Calculated properties

Q: What does rev-vdW-DF2 give for the band of the O-H stretch of weakly hydrogen-bonded OH bonded to Si (the higher in wavenumber of 2 such; 3 modes per cell) at the reacting site before the step O-H* + MoOCl4 → O-MoOCl3* + HCl on (101)-oriented alpha-cristobalite SiO2 with 4.9 Q3 Si-OH surface sites per nm² (simulation cell of 1.6 nm²) (remark: not checked against measurements)?
A: The infrared intensity (per cell, field normal to the surface) is 6.7 km/mol.